DFT results

[r2SCAN+D4] YB (R-3m): barrier to sliding = 1.83 meV/Å², barrier to sliding, at the harder gap if there are two = 1.83 meV/Å²
[r2SCAN+rVV10] Al16O23 (P1): volume = 8.9 Å³/atom
[r2SCAN meta-GGA] Co2NiGe6 (Immm): shear modulus = 46 GPa, Young's modulus = 125 GPa
[r2SCAN meta-GGA] Tb4Ga13 (Cmmm): energy of the cheapest swap of two unlike atoms = 0.23 eV
[r2SCAN+rVV10] RbTlIn2Te4 (P4/mcc): density = 6.24 g/cm³, energy above competing phases = 3 meV/atom, cohesive energy = 2.99 eV/atom
[DD-r2SCANH] (N2O)(CF4)2(PF5)5 (R3m): calculated band gap = 12.42 eV
[r2SCAN meta-GGA] U4Zr5C9 (C2/m): net moment = 0.00 μB/atom
[r2SCAN+D4] Ge4SiS6 (Cc): density = 3.22 g/cm³, energy above competing phases = 117 meV/atom
[r2SCAN meta-GGA] Ta3NbC (C2/m), (001) surface (remark: on (001), O next to Nb and Ta, H to Ta): barrier to splitting adsorbed H2O in r2SCAN = 0.38 eV, energy of H2O's fragments side by side in r2SCAN = -3.24 eV, transition-state energy for splitting H2O in r2SCAN = -0.49 eV
[r2SCAN+U (on a learned potential's structures, which DFT didn't relax again where its forces were small, with any size correction from that potential's own relaxations)] Mg2NiO3 (P63/mmc), ion: O, by: vacancy, directions: 1 (remark: here with no correction for the supercell's size): migration barrier for O by vacancies along the easiest path = 1.70 eV
[HSE06 hybrid DFT] Ag2HgSI2 (Cmc2_1): calculated least direct gap = 2.44 eV
[r2SCAN meta-GGA] NiGe2 (Fm-3m): net moment = 0.00 μB/atom
[r2SCAN meta-GGA] Y6Zr6N11 (C2/m): density = 6.42 g/cm³, cohesive energy = 6.73 eV/atom, states at Fermi level = 0.194 per eV per atom
[HSE06 hybrid DFT] Rb2NaRuBr6 (C2/m): calculated band gap = 2.06 eV
[OFR2] Hf9N4S8 (P-3m1): net moment = 0.00 μB/atom
[r2SCAN meta-GGA] Ca3Hf2O7 (Cmc2_1): volume = 13.3 Å³/atom
[r2SCAN meta-GGA] Bi2GeO5 (Cmc2_1): net moment = 0.00 μB/atom
[HSE06 hybrid DFT] LuMo(PO4)3 (R-3): calculated least direct gap = 3.00 eV
[r2SCAN meta-GGA] Yb4Os7Ge6 (Im-3m): density = 14.43 g/cm³, energy above competing phases = 70 meV/atom, cohesive energy = 5.53 eV/atom, states at Fermi level = 0.77 per eV per atom
[r2SCAN+rVV10] Fe3Pt (Pm-3n), (321) surface: surface energy = 2.61 J/m2
[DFT (PBEsol)] RbPd2 (Fd-3m): shear modulus = 34 GPa, Young's modulus = 89 GPa
[r2SCAN meta-GGA] PrMnB4 (Pbam): energy of formation = -0.47 eV/atom
[r2SCAN meta-GGA] Os2SnSi3 (C222_1): shear modulus = 91 GPa, Young's modulus = 233 GPa
[optB86b-vdW] Hf3Te2 (P4/mnc): energy of formation = -0.58 eV/atom
[r2SCAN meta-GGA] Al38VN39 (P31m): Young's modulus = 321 GPa
[r2SCAN meta-GGA] Sc3Mn4Fe14In4Sn14 (Cmmm): volume = 17.4 Å³/atom
[r2SCAN+rVV10] NaNb6Ge6Sb6 (I4/mmm): elongation of the equilibrium shape = 1, flatness of the equilibrium shape = 2.64, share of the equilibrium shape on its main form of face = 53 %, mean surface energy of the equilibrium shape = 0.95 J/m², formation energy of a 5 nm particle = -0.198 eV per atom, sphericity of the equilibrium shape = 0.79
[r2SCAN meta-GGA] Y2RuPd (P4/mmm): energy of formation = -0.67 eV/atom
[HSE06 hybrid DFT] LiGaZrSn2Ta2O13 (C222_1): energy of formation = -2.44 eV/atom
[DFT (PBEsol)] CaScHf2ON3 (P4/nmm): density = 8.85 g/cm³, energy above competing phases = 46 meV/atom, states at Fermi level = 0.18 per eV per atom
[r2SCAN meta-GGA] Zr2MnZn (Fm-3m): volume = 18.8 Å³/atom
[r2SCAN meta-GGA] Ba2PbO3 (P2_13): shear modulus = 14 GPa, Young's modulus = 37 GPa